{"formula": "IrPt2NiSi4", "sg": "Pm", "xc": "PBE", "shortest Pt–X distance (X in the first shell) [Å]": 2.367, "distance from platinum to the furthest atom in its first coordination sphere [Å]": 2.951}
{"formula": "In4P3As", "sg": "Cm", "case": "+1.5% biaxial strain in the (001) plane", "xc": "r2SCAN", "cell length a [Å]": 15.84, "unit-cell edge length b [Å]": 4.268, "c lattice constant [Å]": 7.239, "mass density [g cm⁻³]": 4.848, "mean nearest-neighbour distance [Å]": 2.576, "shortest In–X distance (X in the first shell) [Å]": 2.563}
{"formula": "AlIn2P3", "sg": "I-4m2, No. 119", "case": "same cell size and shape as In2AlAs3", "xc": "PBE", "electron effective mass [m₀]": 0.04}
{"formula": "BaKNbO6Zr", "sg": "F-43m, No. 216", "xc": "rSCAN", "remark": "doubtful: it includes the strain energy of another functional's geometry", "formation enthalpy [eV per atom]": -3.21}
{"formula": "zincblende Si0.5Ge0.5", "sg": "F-43m, No. 216", "case": "under uniaxial strain of +2% in the [111] direction", "xc": "optB86b-vdW", "remark": "doubtful: the k-points may have missed a band edge, or a crossing of bands", "electron effective mass [m₀]": 0.28}
{"formula": "GeHfN8Si2Sn2", "sg": "Cm, No. 8", "case": "under uniaxial strain of -0.8% in the [001] direction", "xc": "SevenNet-0+D3(BJ) (machine-learned potential)", "E_strain [meV per atom]": 0.642, "uniaxial tensile stress (negative in compression) [GPa]": -2.333}
{"formula": "ordered Ga0.5Al1.5O3", "sg": "R-3, No. 148", "xc": "PBE", "cell length a [Å]": 4.925, "c lattice constant [Å]": 13.69, "mass density [g cm⁻³]": 4.274, "mean nearest-neighbour distance [Å]": 1.879, "shortest Al–X distance (X in the first shell) [Å]": 1.854, "distance from aluminum to the furthest atom in its first coordination sphere [Å]": 2.028}
{"formula": "C2Ge2Si3Zr", "sg": "R3m, No. 160", "case": "pressurized to 16 GPa", "xc": "BLYP", "electronic DOS in a window of about ±0.2 eV centered on the Fermi energy [states/eV per atom]": 0.332}
{"formula": "CaHf2O6Pb", "sg": "I-42m, No. 121", "xc": "WC", "calculated E_gap [eV]": 3.33}
{"formula": "AgAlB4C4", "sg": "P2/m, No. 10", "xc": "rSCAN", "calculated E_gap [eV]": 0.44}
{"formula": "Nb8Ni2SiSn", "sg": "P422, No. 89", "case": "biaxially strained by +2.25% in the (110) plane, cell otherwise fixed", "xc": "PBEsol", "electronic DOS in a window of about ±0.4 eV centered on the Fermi energy [states/eV per atom]": 0.933, "E_strain [meV per atom]": 20.51, "mean biaxial stress (tension positive) [GPa]": 8.935}
{"formula": "AlGaInP3", "sg": "P3m1, No. 156", "xc": "PBEsol", "calculated lowest direct band-gap energy E_dir [eV]": 1.080}
{"formula": "FeMnNi6", "sg": "P4/mmm, No. 123", "xc": "PBEsol", "cell length a [Å]": 3.496, "c lattice constant [Å]": 14.03, "mass density [g cm⁻³]": 8.965, "mean nearest-neighbour distance [Å]": 2.461, "shortest Fe–X distance (X in the first shell) [Å]": 2.449, "distance from iron to the furthest atom in its first coordination sphere [Å]": 2.474}
{"formula": "LiNaNb2O6", "sg": "R3, No. 146", "case": "applied [0001]–[11-20] shear of +3%", "xc": "PET-OMat-S (machine-learned potential)", "E_strain [meV per atom]": 0.694, "shear stress [GPa]": 0.590}
{"formula": "Pb3Zr2O7", "sg": "I4/mmm", "case": "at 6 GPa", "xc": "r2SCAN", "volume change [%]": -3.682}
{"formula": "Mn3Ga2Al10", "sg": "Cm", "xc": "PBE", "cell length a [Å]": 5.109, "unit-cell edge length b [Å]": 17.24, "c lattice constant [Å]": 5.068, "conventional unit cell angle β [degrees]": 101.6}
{"formula": "InGa3Se3S", "sg": "P3m1", "case": "+1.5% uniaxial strain along [0001]", "xc": "GW (G0W0 from PBE)", "calculated lowest direct band-gap energy E_dir [eV]": 1.788}
{"formula": "cubic K2SnCl6", "sg": "Fm-3m", "xc": "PBE", "electron effective mass [m₀]": 0.52}
{"formula": "As2TiW", "sg": "Imm2, No. 44", "case": "biaxially strained by +1% in the (010) plane, cell otherwise fixed", "xc": "PBEsol", "mean nearest-neighbour distance [Å]": 2.552, "shortest As–X distance (X in the first shell) [Å]": 2.543, "distance from arsenic to the furthest atom in its first coordination sphere [Å]": 2.593}
{"formula": "C2TaTi", "sg": "P4/mmm, No. 123", "xc": "PBE", "electronic DOS in a window of about ±0.2 eV centered on the Fermi energy [states/eV per atom]": 0.299, "mean Fermi speed [10⁵ m/s]": 6.956}
{"formula": "CSi4Sn3", "sg": "Pm, No. 6", "case": "pressurized to 0.5 GPa", "xc": "PBEsol", "cell volume per atom [Å³ per atom]": 21.5}
{"formula": "CaF2-type Al2Pt", "xc": "PET-OMat-S (machine-learned potential)", "Voigt–Reuss–Hill shear modulus [GPa]": 20.40, "Young's modulus (Voigt–Reuss–Hill average) [GPa]": 58.20, "elastic constant C11 [GPa]": 151.2, "elastic constant C12 [GPa]": 122.5, "elastic constant C44 [GPa]": 25.77, "Poisson's ratio from the Hill-averaged bulk and shear moduli": 0.426}
{"formula": "AsBaPZn2", "sg": "P4mm, No. 99", "xc": "PBEsol", "electronic DOS in a window of about ±0.2 eV centered on the Fermi energy [states/eV per atom]": 0.063}
{"formula": "matlockite-type BaFCl", "sg": "P4/nmm", "case": "+0.5% uniaxial strain along [110]", "xc": "PBE", "electron effective mass [m₀]": 0.57}
{"formula": "CoGe3Pd2Ti3", "sg": "Amm2, No. 38", "case": "under uniaxial strain of +0.5% in the [100] direction", "xc": "PBE", "cell length a [Å]": 3.751, "unit-cell edge length b [Å]": 11.45, "c lattice constant [Å]": 6.371, "mass density [g cm⁻³]": 7.690, "mean nearest-neighbour distance [Å]": 2.495, "shortest Pd–X distance (X in the first shell) [Å]": 2.498}
{"formula": "NiSi2Ta", "sg": "I4/mmm, No. 139", "case": "pressurized to 2.5 GPa", "xc": "MACE-MPA-0 (machine-learned potential)", "cell volume per atom [Å³ per atom]": 13.3}
{"formula": "NbO6Pb2Y", "sg": "Amm2, No. 38", "xc": "vdW-DF", "remark": "doubtful: it includes the strain energy of another functional's geometry", "formation enthalpy [eV per atom]": -2.48}
{"formula": "Al7InN4P4", "sg": "Cm", "case": "+2% biaxial strain in the (010) plane", "xc": "PET-MAD-S 1.6 (machine-learned potential)", "cell volume per atom [Å³ per atom]": 15.7}
{"formula": "CdGeI6", "case": "sheet, +1.6% biaxial strain in its plane", "xc": "PBE", "VBM depth below vacuum [eV]": 6.02}
{"formula": "Al2GaN4Sc", "sg": "Cm, No. 8", "xc": "PET-OMat-S (machine-learned potential)", "lowest optical phonon frequency at Γ (imaginary shown as negative) [cm⁻¹]": 171.5}
{"formula": "PbSe", "case": "sheet", "xc": "MS2", "calculated E_gap [eV]": 1.29}
{"formula": "Mg6CuSb", "sg": "Amm2", "xc": "PET-OMat-S (machine-learned potential)", "formation enthalpy [eV per atom]": -0.03}